Simulation summary

Within optB88-vdW, B2ReTi2 (space group P4/mbm) is found to have a N(E) within ~0.4 eV of EF of 0.297 states/eV per atom.
Within PBEsol, a neutral zinc-site vacancy in C15 HfZn2 (24-atom host supercell) (remark: doubtful: the average over energy may be far from the value at the Fermi level itself, and can even change the other way) is found to have a N(E) within ~0.4 eV of EF of 0.959 states/eV per atom.
Within PBE, CoNiPd2 (space group Pmm2) is found to have a N(E) within ~0.4 eV of EF of 1.202 states/eV per atom, a spin polarization near EF of -64.07 % and a largest local magnetic moment (spin contribution) of 1.933 Bohr magnetons.
Within PBE, neutral interstitial nitrogen in Ir3O8W (space group Immm) (24-atom host supercell) is found to have a N(E) within ~0.4 eV of EF of 0.373 states/eV per atom.
Within WC, silicon at the gallium position (site 3 of 3) in AlAs2Bi2Ga3 (space group Pm) (8.33% Si doping) is found to have a N(E) within ~0.4 eV of EF of 0.151 states/eV per atom.
Hf2MoSe8W (space group Pmm2) was studied in rev-vdW-DF2, where its N(E) within ~0.4 eV of EF equals 0.540 states/eV per atom and its WMo3Se8–WHf3Se8 mixing energy (Pmm2 endmembers as reference) equals 51.51 meV atom⁻¹.
Within LDA, sulfur at the nitrogen position in NTi (space group I4/mmm) (+0.75% biaxial strain in the (001) plane, 1/16 doping) is found to have a N(E) within ~0.4 eV of EF of 0.404 states/eV per atom.
Within PBEsol, a neutral tungsten-on-niobium antisite in NbS2Se2W (space group P-6m2) (24-atom host supercell) (remark: doubtful) is found to have a N(E) within ~0.4 eV of EF of 0.325 states/eV per atom.